PBEsol at r2SCAN's lattice predicts that a hydrogen–tin defect pair (H(i)–Sn(Si)) in Si (charge state -1, C_3v symmetry) has a bond length H-Si (at the defect, 64-site cell, one k-point) of 1.657 Å.
HSE06 at r2SCAN's lattice predicts that a hydrogen–zirconium defect pair (H(i)–Zr(Si)) in alpha-quartz SiO2 (charge state -1, C1 symmetry) has a bond length H-Si (at the defect, 72-site cell, one k-point) of 1.727 Å.
HSE06 at r2SCAN's lattice predicts that a hydrogen–vacancy defect pair (H(i)–V(C)) in 4H-SiC (4H, q = +3, point group C1 (approximately Cs)) has a bond length H-Si (the shortest at the defect) of 1.745 Å.
PBEsol at r2SCAN's lattice gives a hydrogen–vacancy defect pair (H(i)–V(N)) in β-Si3N4 [P63/m] (defect charge -2, Cs point symmetry) a bond length H-Si (at the defect) of 1.565 Å.
RPBE at r2SCAN's lattice gives P on Ge's site next to interstitial H in zinc-blende SiGe [F-43m] (an ordered alloy, charge 0, C3v symmetry) a bond length H-Si (at the defect, 64-site cell, one k-point) of 1.570 Å and a mean distance from P to 3 Si neighbours (for the defect's P, 64-site cell, one k-point) of 2.321 Å.
PBEsol at r2SCAN's lattice gives a hydrogen–vacancy defect pair (H(i)–V(O)) in sinoite (Si2N2O) (charge state -1, C1 symmetry) a bond length H-Si (at the defect) of 1.573 Å.
PBEsol at r2SCAN's lattice gives a hydrogen–silicon defect pair (H(i)–Si(As)) in GaAs (0 charge state, symmetry close to C3v) a bond length H-Si (at the defect, 64-site cell, one k-point) of 1.551 Å.
HSE06 at r2SCAN's lattice gives a hydrogen–silicon defect pair (H(i)–Si(C)) in C [Fd-3m] (charge state -1, C_3v symmetry) a bond length H-Si (at the defect) of 1.387 Å.